Simulation summary

r²SCAN run on HfCoPtZn [#216] (remark: metallic, and in good metals electrons carry most of the heat) finished: K/G = 2.80, compressional wave velocity = 4.35 km/s, transverse acoustic velocity = 2.14 km/s, average sound velocity = 2.40 km/s, θ_Debye = 289 K, minimum lattice thermal conductivity = 0.78 W/(m·K)
r²SCAN run on SnCN2 [P63/mmc] finished: K/G = 3.52, compressional wave velocity = 4.62 km/s, transverse acoustic velocity = 2.10 km/s, average sound velocity = 2.37 km/s, θ_Debye = 277 K, minimum lattice thermal conductivity = 0.76 W/(m·K)